With PBEsol, we obtain for TiCoNi₂Si₄ (Pm) a formation energy of -0.47 eV/atom. Calculations on Cd2Au2O5 (P-3m1) with MACE-MPA-0 (machine-learned potential) (remark: doubtful: it includes the strain energy of another functional's geometry) yield a formation energy of -0.36 eV/atom.